{"compound": "Sr2ZnSi", "space_group": "P21/m", "method": "r2SCAN meta-GGA", "density [g/cm³]": 3.79, "energy above competing phases [meV/atom]": 29, "cohesive energy [eV/atom]": 2.82, "states at Fermi level [per eV per atom]": 0.09}
{"compound": "manganese(II,III) oxide (Mn3O4)", "space_group": "I41/amd", "method": "r2SCAN+U", "density [g/cm³]": 4.80, "energy above competing phases [meV/atom]": -57, "measured": "density = 4.84 g/cm³ (tetragonal, 298 K)"}
{"compound": "Al2CS", "space_group": "I-42d", "method": "optB86b-vdW", "density [g/cm³]": 2.65, "energy above competing phases [meV/atom]": -27}
{"compound": "Sr2GeSe4", "space_group": "Ama2", "method": "r2SCAN+rVV10", "density [g/cm³]": 4.66, "energy above competing phases [meV/atom]": -12, "cohesive energy [eV/atom]": 4.19, "measured": "density = 4.66 g/cm³ (orthorhombic, calculated from lattice parameters)"}
{"compound": "fresnoite-type Rb2V3O8", "method": "r2SCAN+U", "density [g/cm³]": 3.38, "energy above competing phases [meV/atom]": -25}
{"compound": "hexagonal ErInO3", "method": "HSE06 hybrid DFT", "density [g/cm³]": 8.02, "energy above competing phases [meV/atom]": 11}
{"compound": "Ag2HgGeTeS3", "space_group": "P1", "method": "r2SCAN+rVV10", "density [g/cm³]": 6.08, "cohesive energy [eV/atom]": 3.06}
{"compound": "La3As2O", "space_group": "Pnma", "method": "r2SCAN+rVV10", "density [g/cm³]": 6.24, "energy above competing phases [meV/atom]": 33, "cohesive energy [eV/atom]": 5.84, "states at Fermi level [per eV per atom]": 0.53}